Computed values

| formula | system | functional | remark | log10 k<sub>HPL</sub> at 100 °C (k in cm³/molecule/s) | log10 k<sub>HPL</sub> at 200 °C (k in cm³/molecule/s) | log10 k<sub>HPL</sub> at 300 °C (k in cm³/molecule/s) | log10 k<sub>HPL</sub> at 400 °C (k in cm³/molecule/s) |
|---|---|---|---|---|---|---|---|
| gas-phase ligand-exchange reaction AlF<sub>3</sub> + Si<sub>2</sub>H<sub>6</sub> → AlHF<sub>2</sub> + SiH<sub>3</sub>SiH<sub>2</sub>F | - | transition-state theory with Eckart tunneling on CCSD(T)//ωB97X-D3(BJ) | not checked against measurements | -19.8 | -18.5 | -17.7 | -17.1 |
| gas-phase reaction Ru(dmbd)(CO)2 + Si(NH2)4 → RuH(NHSi(NH2)3)(dmbd)(CO)2 | second reactant: a molecular model of an amino group; surface modeled: silicon nitride; dmbd: 2,3-dimethylbutadiene | transition-state theory with Eckart tunneling on r2SCAN-D4//ωB97X-D3(BJ) | not checked against measurements; the pair has a much lower bound form, so the molecule may stay on the site instead; part of the path wasn't followed, so the barrier may be higher | -25.6 | -23.6 | -22.2 | -21.2 |
| oxidative addition of CH<sub>3</sub>CH<sub>2</sub>I to Ir(acac)(CO)<sub>2</sub> to form Ir(C<sub>2</sub>H<sub>5</sub>)(acac)I(CO)<sub>2</sub> in the gas phase | acac: acetylacetonate | transition-state theory with Eckart tunneling on r2SCAN-D4//ωB97X-D3(BJ) | the same calculation in ωB97M-V missed its lab check on rates; may be far slower at low pressure; backside and radical paths weren't searched | -36.2 | -31.7 | -28.8 | -26.7 |
| MoOCl<sub>3</sub> + SiH<sub>4</sub> → Mo(SiH<sub>3</sub>)(OH)Cl<sub>3</sub> (addition, gas phase) | - | transition-state theory with Eckart tunneling on PBE0-D3(BJ)//ωB97X-D3(BJ) | not checked against measurements; may be far slower at low pressure | -32.2 | -28.5 | -25.9 | -24.1 |
| gas-phase reaction Ru(C2H5)Cp(CO) + SiH3OH → RuH(OSiH3)(C2H5)Cp(CO) | second reactant: a molecular model of a lone silanol, in its smallest model; surface modeled: silica | transition-state theory with Eckart tunneling on PBE0-D3(BJ)//ωB97X-D3(BJ) | not checked against measurements | -26.3 | -24.0 | -22.5 | -21.4 |
| ligand redistribution SiH2Cl2(g) + AlCl3(g) → SiHCl3(g) + AlHCl2(g) | - | transition-state theory with Eckart tunneling on PBE0-D3(BJ)//ωB97X-D3(BJ) | not checked against measurements | -22.6 | -21.0 | -19.9 | -19.1 |
| gas-phase abstraction Pt(MeCp)(CH3)3 + CH3 → Pt(MeCp)(CH2)(CH3)2 + CH4 | - | transition-state theory with Eckart tunneling on ωB97M-V//ωB97X-D3(BJ) | not checked against measurements | -19.4 | -18.4 | -17.6 | -17.0 |
| gas-phase reaction SiCl(CH3)3 + SiH3NHSiH3 → Si(CH3)3(N(SiH3)2) + HCl | second reactant: a molecular model of an imide bridge; surface modeled: silicon nitride | transition-state theory with Eckart tunneling on r2SCAN-D4//ωB97X-D3(BJ) | not checked against measurements | -33.7 | -29.9 | -27.4 | -25.6 |
| gas-phase reaction Al(CH<sub>3</sub>)<sub>3</sub> + CH<sub>3</sub>OH → Al(CH<sub>3</sub>O)(CH<sub>3</sub>)<sub>2</sub> + CH<sub>4</sub> | - | transition-state theory with Eckart tunneling on ωB97M-V//ωB97X-D3(BJ) | this method missed its lab check on rates; overstated, as the saddle lies below the reactants | -11.8 | -12.2 | -12.4 | -12.5 |
| gas-phase reaction CH3CH2SH + cyclo[NHSiH2NHSiH2] → CH3CH2SSiH2NHSiH2NH2 | second reactant: a molecular model of a silazane ring of two Si; surface modeled: silicon nitride | transition-state theory with Eckart tunneling on PW6B95-D3(BJ)//ωB97X-D3(BJ) | not checked against measurements; a structure keeps a stray imaginary mode | -27.0 | -24.6 | -23.0 | -21.9 |
| the gas-phase ligand exchange WH2Cp2 + AlCl3 → WHCp2Cl + AlHCl2 | - | transition-state theory with Eckart tunneling on PW6B95-D3(BJ)//ωB97X-D3(BJ) | not checked against measurements; the pair may be trapped as a complex | -19.7 | -18.3 | -17.7 | -17.4 |
| the gas-phase reaction HN(CH3)2 + Si(OH)3(Si(OH)3) → SiH(OH)3 + Si(OH)3(N(CH3)2) | second reactant: a molecular model of an oxygen vacancy, which is an Si-Si bond; surface modeled: silica | transition-state theory with Eckart tunneling on r2SCAN-D4//ωB97X-D3(BJ) | not checked against measurements | -24.3 | -22.5 | -21.4 | -20.5 |
| gas-phase reaction Ru(EtCp)2 + SiH(NH2)3 → RuH(EtCp) + Si(NH2)3(cyclo[C(CH2CH3)CHCHCHCH]) | second reactant: a molecular model of a hydride on nitride; surface modeled: silicon nitride | transition-state theory with Eckart tunneling on r2SCAN-D4//ωB97X-D3(BJ) | not checked against measurements; in ωB97M-V at 300 °C it's limited by the products' separation, so only an upper bound; another of the model's groups binds in the highest saddle, which may lie too low | -56.7 | -46.2 | -39.3 | -34.5 |
| gas-phase reaction Al(CH3)3 + Si(OH)(NH2)3 → Al(OSi(NH2)3)(CH3)2 + CH4 | second reactant: a molecular model of a silanol on nitride; surface modeled: silicon nitride | transition-state theory with Eckart tunneling on PBE0-D3(BJ)//ωB97X-D3(BJ) | not checked against measurements; overstated, as the saddle lies below the reactants | -10.3 | -11.3 | -12.0 | -12.5 |
| ligand redistribution PtCl2(CO)2(g) + BH3(g) → PtHCl(CO)2(g) + BH2Cl(g) | - | transition-state theory with Eckart tunneling on r2SCAN-D4//ωB97X-D3(BJ) | not checked against measurements; overstated, as the saddle lies below the reactants | -10.2 | -10.9 | -11.3 | -11.5 |
| gas-phase reaction SiCl(CH3)3 + Si(OCH3)(OSiH3)3 → Si(CH3)3(OSi(OSiH3)3) + CH3Cl | second reactant: a molecular model of a methoxy group; surface modeled: silica | transition-state theory with Eckart tunneling on r2SCAN-D4//ωB97X-D3(BJ) | not checked against measurements; one step's saddle wasn't found in DFT | -47.0 | -40.5 | -36.3 | -33.2 |
| gas-phase silylation Ru(acac)2(CO)2 + SiH4 → Ru(SiH3)(acac)(CO)2 + Hacac | Hacac: acetylacetone (enol), acac: acetylacetonate | transition-state theory with Eckart tunneling on PBE0-D3(BJ)//ωB97X-D3(BJ) | not checked against measurements; part of the path wasn't followed, so the barrier may be higher | -24.5 | -22.1 | -20.5 | -19.4 |
| gas-phase ligand-exchange reaction NiCl<sub>2</sub> + Si<sub>2</sub>H<sub>6</sub> → NiHCl + SiH<sub>3</sub>SiH<sub>2</sub>Cl | - | transition-state theory with Eckart tunneling on CCSD(T)//ωB97X-D3(BJ) | not checked against measurements; its basis overbinds saddles with such heavy atoms, so the barrier is probably too low | -18.8 | -17.7 | -17.0 | -16.5 |
| the gas-phase ligand exchange Ir(acac)(CO)2 + SiCl4 → IrCl(CO)2 + SiCl3OC(CH3)(CHC(CH3)(O)) | acac: acetylacetonate | transition-state theory with Eckart tunneling on PW6B95-D3(BJ)//ωB97X-D3(BJ) | not checked against measurements | -28.5 | -25.8 | -24.0 | -22.7 |
| gas-phase reaction NH3 + SiH(NH2)3 → H2 + Si(NH2)4 | second reactant: a molecular model of a hydride on nitride; surface modeled: silicon nitride | transition-state theory with Eckart tunneling on ωB97M-V//ωB97X-D3(BJ) | not checked against measurements | -33.0 | -29.1 | -26.5 | -24.7 |
| gas-phase reaction In(CH<sub>3</sub>)<sub>3</sub> + HCOOH → In(HCOO)(CH<sub>3</sub>)<sub>2</sub> + CH<sub>4</sub> | - | transition-state theory with Eckart tunneling on CCSD(T)//ωB97X-D3(BJ) | the same calculation in ωB97M-V missed its lab check on rates; overstated, as the saddle lies below the reactants; its basis overbinds saddles with such heavy atoms, so the barrier is probably too low | -11.3 | -12.0 | -12.5 | -12.7 |
| the gas-phase ligand exchange InCl3 + Si2H6 → InHCl2 + SiH3SiH2Cl | - | transition-state theory with Eckart tunneling on ωB97M-V//ωB97X-D3(BJ) | not checked against measurements | -23.7 | -21.7 | -20.3 | -19.4 |
| gas-phase reaction WF<sub>6</sub> + CH<sub>3</sub>OH → W(CH<sub>3</sub>O)F<sub>5</sub> + HF | - | transition-state theory with Eckart tunneling on PW6B95-D3(BJ)//ωB97X-D3(BJ) | the same calculation in ωB97M-V missed its lab check on rates | -21.6 | -20.0 | -18.9 | -18.1 |
| the gas-phase reaction Hf(CH3O)3Cp + Si(OH)2(OSiH3)2 → Hf(OSi(OH)(OSiH3)2)(CH3O)3 + CpH | second reactant: a molecular model of a geminal silanol; surface modeled: silica | transition-state theory with Eckart tunneling on ωB97M-V//ωB97X-D3(BJ) | not checked against measurements | -21.0 | -20.5 | -20.1 | -19.8 |